Calculated properties

r2SCAN gives a neutral interstitial H atom (H_{i}) in Ge5La8Si (space group I-4, No. 82) (28 atoms per supercell) a largest host-atom relaxation distance of 0.144 Å. r2SCAN gives a neutral H interstitial in Ir2Rh9Pt (space group P4/mmm) (48-atom cell) a largest host-atom relaxation distance of 0.051 Å. r2SCAN predicts that a neutral native Cu interstitial (Cu_{i}) in Cu4MnSe4 (space group I-42m, No. 121) (36 atoms per supercell) has a largest host-atom relaxation distance of 0.189 Å. r2SCAN gives a neutral interstitial C atom (C_{i}) in AsCr3 (space group Pm-3n, No. 223) (32 atoms per supercell) a largest host-atom relaxation distance of 0.373 Å. r2SCAN predicts that a neutral interstitial Cu atom (Cu_{i}) in AgF6RhTl (space group P312, No. 149) (27 atoms per supercell) has a largest host-atom relaxation distance of 3.450 Å. r2SCAN gives a neutral native O interstitial (O_{i}) in Cl3H4KMnO2 (space group P-1, No. 2) (44 atoms per supercell) a largest host-atom relaxation distance of 0.595 Å. r2SCAN gives a neutral native Ga interstitial (Ga_{i}) in AsGa2In4N5 (space group P1, No. 1) (24 atoms per supercell) (remark: doubtful: a label or description may not fit the structure that was computed) a largest host-atom relaxation distance of 2.818 Å. PBEsol predicts that a neutral Y-on-V antisite in YV2Pd9 (space group P4/mmm) (24-atom cell) has a largest host-atom relaxation distance of 0.117 Å. r2SCAN gives a neutral native O interstitial (O_{i}) in sodium orthotitanate (space group P-1, No. 2) (36 atoms per supercell) a largest host-atom relaxation distance of 0.173 Å. r²SCAN+D3(BJ) predicts that a neutral S vacancy defect (Vac_{S}) (site 1 of 2) in P2S6Ti (space group R3, No. 146) (36 atoms per supercell) has a largest host-atom relaxation distance of 0.357 Å. r2SCAN predicts that a neutral F interstitial in RbInP (space group C2/m) (36-atom cell) has a largest host-atom relaxation distance of 0.222 Å. r2SCAN predicts that a neutral interstitial C atom (C_{i}) in Al4LaRhSi2 (space group P4/mmm, No. 123) (32 atoms per supercell) has a largest host-atom relaxation distance of 0.270 Å. r2SCAN gives a neutral interstitial Kr atom (Kr_{i}) in GeNaP (space group P3m1, No. 156) (72 atoms per supercell) a largest host-atom relaxation distance of 1.618 Å. r2SCAN gives a neutral P interstitial in CaPt3P (space group I4mm) (25-atom cell) a largest host-atom relaxation distance of 0.913 Å. r2SCAN gives a neutral interstitial Li atom (Li_{i}) in CrO8SbSc2 (space group Cmmm, No. 65) (24 atoms per supercell) a largest host-atom relaxation distance of 0.125 Å. r2SCAN predicts that a neutral interstitial B atom (B_{i}) in BaGa2Ni2 (space group Cmcm, No. 63) (30 atoms per supercell) has a largest host-atom relaxation distance of 1.099 Å. r2SCAN gives a neutral interstitial H atom (H_{i}) in LaPd2Y (space group P4/mmm, No. 123) (32 atoms per supercell) a largest host-atom relaxation distance of 0.105 Å. HSE06 gives a neutral native O interstitial (O_{i}) in perovskite LaNO2Zr (40 atoms per supercell) a largest host-atom relaxation distance of 0.560 Å. r2SCAN predicts that a neutral Ge interstitial in CoGeTe (space group Pbca) (24-atom cell) has a largest host-atom relaxation distance of 1.939 Å. r²SCAN+rVV10 predicts that a neutral Te interstitial in TaMo3Se4Te4 (space group P1) (24-atom cell) (remark: doubtful: the cells may differ in a second way, such as a distortion that only some of them made, so their differences needn't come from the stated change) has a largest host-atom relaxation distance of 1.165 Å. r2SCAN predicts that a neutral native Ni interstitial (Ni_{i}) in Ge3Ni5 (space group P63/mcm, No. 193) (32 atoms per supercell) has a largest host-atom relaxation distance of 0.269 Å. r2SCAN gives a neutral O interstitial in Ba2WAlO6 (space group I4/mmm) (30-atom cell) a largest host-atom relaxation distance of 0.436 Å. r2SCAN predicts that a neutral interstitial O atom (O_{i}) in Ga6Ni5 (space group C2/m, No. 12) (33 atoms per supercell) has a largest host-atom relaxation distance of 0.115 Å. r2SCAN gives a neutral native S interstitial (S_{i}) in Ac2H4S2Sr (space group I4/mmm, No. 139) (45 atoms per supercell) a largest host-atom relaxation distance of 2.331 Å. r²SCAN+D3(BJ) predicts that a neutral native Cu interstitial (Cu_{i}) in cuprous telluride (space group C2/m, No. 12) (24 atoms per supercell) has a largest host-atom relaxation distance of 0.065 Å. r2SCAN gives a neutral B interstitial in Sr5Cu2O8 (space group I4/mmm) (45-atom cell) a largest host-atom relaxation distance of 0.980 Å. r2SCAN gives a neutral interstitial B atom (B_{i}) in Ca2PdZn7 (space group P-4m2, No. 115) (30 atoms per supercell) a largest host-atom relaxation distance of 0.313 Å. r2SCAN gives a neutral native Sr interstitial (Sr_{i}) in Al7SiSr2 (space group P-4m2, No. 115) (40 atoms per supercell) a largest host-atom relaxation distance of 1.379 Å. r²SCAN+D3(BJ) predicts that a neutral native S interstitial (S_{i}) in Hf3S6Se2Zr (space group Pm, No. 6) (24 atoms per supercell) has a largest host-atom relaxation distance of 1.008 Å. r2SCAN gives a neutral native Sc interstitial (Sc_{i}) in Ag8Sc (space group I4/mmm, No. 139) (27 atoms per supercell) a largest host-atom relaxation distance of 2.883 Å. r2SCAN predicts that a neutral interstitial O atom (O_{i}) in AlMoRh2 (space group P4/mmm, No. 123) (32 atoms per supercell) has a largest host-atom relaxation distance of 0.449 Å. r2SCAN gives a neutral interstitial Li atom (Li_{i}) in Ge3Sn4 (space group P1, No. 1) (28 atoms per supercell) a largest host-atom relaxation distance of 0.063 Å.